{"formula": "sapphire (Al2O3)", "case": "Sb-on-Al substitution, charge -3, spin 1/2, about C1 symmetry, nucleus: O with 3 Al at 1.77 to 1.92 Å and 1 Sb at 2.12 Å, 2.12 Å from the atom with the most spin", "xc": "r2SCAN on HSE06 geometries", "remark": "this charge is never the stable one; in a test radical the isotropic part was over 25% off the all-electron value", "a_iso(¹⁷O) [MHz]": -25.6, "¹⁷O dipolar hyperfine coupling T (A∥ = a_iso + 2T) [MHz]": -6.81}
{"formula": "monoclinic HfO2", "sg": "P21/c", "case": "Cr-on-Hf substitution, charge 0, spin 1, about C1 symmetry, nucleus: O with 1 Cr at 1.89 Å and 2 Hf at 2.06 Å, 1.89 Å from the atom with the most spin", "xc": "r2SCAN on HSE06 geometries", "remark": "in a test radical the isotropic part was over 25% off the all-electron value", "a_iso(¹⁷O) [MHz]": -1.36, "¹⁷O dipolar hyperfine coupling T (A∥ = a_iso + 2T) [MHz]": 2.77}
{"formula": "α-quartz SiO2", "sg": "P3221", "case": "interstitial Ag, charge +2, spin 1/2, about C2 symmetry, nucleus: O with 2 Si at 1.69 Å and 1 Ag at 2.06 Å, 2.06 Å from the atom with the most spin, mean of 2 alike", "xc": "HSE06", "a_iso(¹⁷O) [MHz]": -41.7, "¹⁷O dipolar hyperfine coupling T (A∥ = a_iso + 2T) [MHz]": -23.1, "e²qQ/h for ¹⁷O [MHz]": 6.22, "electric field gradient asymmetry parameter": 0.23, "site spin magnetisation (Voronoi-cell integration) [electrons]": 0.129, "site-projected net spin of s character (PAW sphere) [electrons]": 0.006}
{"formula": "InGaZnO4 (indium gallium zinc oxide)", "sg": "P2/m", "case": "N-on-O substitution next to an Al-on-Zn substitution, Ga and Zn ordered in rows, charge +1, spin 1/2, on the O site with 2 Ga and 2 Zn at a mean 2.03 Å, about Cs symmetry, nucleus: O with 2 Ga at 1.89 to 2.17 Å and 2 Zn at 1.96 to 1.99 Å, 2.81 Å from the atom with the most spin, mean of 2 alike", "xc": "PBEsol on HSE06 geometries", "a_iso(¹⁷O) [MHz]": -8.48, "¹⁷O dipolar hyperfine coupling T (A∥ = a_iso + 2T) [MHz]": -6.30, "site spin magnetisation (Voronoi-cell integration) [electrons]": 0.036}
{"formula": "monoclinic ZrO2", "sg": "P21/c", "case": "interstitial H next to a F-on-O substitution, charge +1, spin 1/2, on the O site with 3 Zr at a mean 2.09 Å, about C1 symmetry, nucleus: O with 4 Zr at 2.11 to 2.31 Å, 2.11 Å from the atom with the most spin", "xc": "HSE06", "remark": "this charge is never the stable one", "a_iso(¹⁷O) [MHz]": 0.00, "¹⁷O dipolar hyperfine coupling T (A∥ = a_iso + 2T) [MHz]": -7.45, "e²qQ/h for ¹⁷O [MHz]": 0.43, "electric field gradient asymmetry parameter": 0.87, "site spin magnetisation (Voronoi-cell integration) [electrons]": 0.081, "p-orbital spin population in the atom's PAW sphere [electrons]": 0.020}
{"formula": "zincite (ZnO)", "case": "Co-on-Zn substitution, charge 0, spin 3/2, about C3v symmetry, nucleus: O with 4 Zn at 1.97 to 1.98 Å, 3.22 Å from the atom with the most spin", "xc": "PBEsol on HSE06 geometries", "remark": "not a gapped ground state in this method", "a_iso(¹⁷O) [MHz]": 2.89, "¹⁷O dipolar hyperfine coupling T (A∥ = a_iso + 2T) [MHz]": -0.31, "e²qQ/h for ¹⁷O [MHz]": 0.06, "site spin magnetisation (Voronoi-cell integration) [electrons]": 0.000}
{"formula": "Si2N2O", "sg": "Cmc21", "case": "O on N's site next to interstitial H, charge +1, spin 1/2, about C1 symmetry, nucleus: O with 2 Si at 1.62 to 1.63 Å, 2.81 Å from the atom with the most spin", "xc": "r2SCAN on HSE06 geometries", "remark": "this charge is never the stable one; in a test radical the isotropic part was over 25% off the all-electron value", "a_iso(¹⁷O) [MHz]": -0.59, "¹⁷O dipolar hyperfine coupling T (A∥ = a_iso + 2T) [MHz]": -1.16}
{"formula": "HfZrO4 (hafnium zirconium oxide)", "sg": "Pc", "case": "interstitial H next to a F-on-O substitution, polar orthorhombic phase, Hf and Zr in alternate (001) planes, charge +1, spin 1/2, on the O site with 1 Hf and 2 Zr at a mean 2.11 Å, about C1 symmetry, nucleus: O with 2 Hf at 2.14 to 2.18 Å and 2 Zr at 2.14 to 2.18 Å, 2.18 Å from the atom with the most spin", "xc": "r2SCAN on HSE06 geometries", "remark": "this charge is never the stable one; in a test radical the isotropic part was over 25% off the all-electron value", "a_iso(¹⁷O) [MHz]": -8.25, "¹⁷O dipolar hyperfine coupling T (A∥ = a_iso + 2T) [MHz]": -6.64}
{"formula": "bixbyite In2O3", "case": "interstitial F next to a Ge-on-In substitution, charge +1, spin 1/2, on the In site with 6 O at a mean 2.18 Å, about C1 symmetry, nucleus: O with 1 Ge at 1.89 Å and 2 In at 2.29 to 2.37 Å, with the most spin", "xc": "DD-PBE0 on HSE06 geometries", "remark": "a lower, rearranged state exists", "a_iso(¹⁷O) [MHz]": -49.8, "¹⁷O dipolar hyperfine coupling T (A∥ = a_iso + 2T) [MHz]": -124, "e²qQ/h for ¹⁷O [MHz]": -11.8, "site spin magnetisation (Voronoi-cell integration) [electrons]": 0.804}
{"formula": "quartz-type GeO2", "case": "N-on-O substitution, charge +1, spin 1, about C1 symmetry, nucleus: O with 2 Ge at 1.72 to 1.77 Å, 2.79 Å from the atom with the most spin", "xc": "DD-PBE0 on HSE06 geometries", "remark": "a lower, rearranged state exists", "a_iso(¹⁷O) [MHz]": -3.62, "¹⁷O dipolar hyperfine coupling T (A∥ = a_iso + 2T) [MHz]": -3.61, "e²qQ/h for ¹⁷O [MHz]": -7.59, "site spin magnetisation (Voronoi-cell integration) [electrons]": 0.036}
{"formula": "HfSiO4", "sg": "I41/amd", "case": "Hf vacancy, charge -1, spin 1/2, about C1 symmetry, nucleus: O with 1 Si at 1.69 Å and 1 Hf at 2.36 Å, with the most spin", "xc": "PBEsol on HSE06 geometries", "remark": "this charge is never the stable one", "a_iso(¹⁷O) [MHz]": -17.9, "¹⁷O dipolar hyperfine coupling T (A∥ = a_iso + 2T) [MHz]": -89.1, "e²qQ/h for ¹⁷O [MHz]": -9.12, "site spin magnetisation (Voronoi-cell integration) [electrons]": 0.610}
{"formula": "beta-Ga2O3", "case": "Cu-on-Ga substitution, charge +1, spin 3/2, on the Ga site with 6 O at a mean 2.00 Å, about Cs symmetry, nucleus: O with 3 Ga at 1.86 to 2.08 Å and 1 Cu at 2.03 Å, 2.03 Å from the atom with the most spin, mean of 2 alike", "xc": "HSE06", "a_iso(¹⁷O) [MHz]": -15.8, "¹⁷O dipolar hyperfine coupling T (A∥ = a_iso + 2T) [MHz]": -7.77, "e²qQ/h for ¹⁷O [MHz]": -2.68, "electric field gradient asymmetry parameter": 0.49, "site spin magnetisation (Voronoi-cell integration) [electrons]": 0.126, "site-projected net spin of s character (PAW sphere) [electrons]": 0.006}
{"formula": "rutile (TiO2)", "case": "W-on-Ti substitution, charge +1, spin 1/2, about D2h symmetry, nucleus: O with 3 Ti at 1.94 to 1.96 Å, 5.44 Å from the atom with the most spin, mean of 4 alike", "xc": "DD-PBE0 on HSE06 geometries", "a_iso(¹⁷O) [MHz]": -2.54, "¹⁷O dipolar hyperfine coupling T (A∥ = a_iso + 2T) [MHz]": 0.15, "e²qQ/h for ¹⁷O [MHz]": 1.38, "site spin magnetisation (Voronoi-cell integration) [electrons]": 0.000}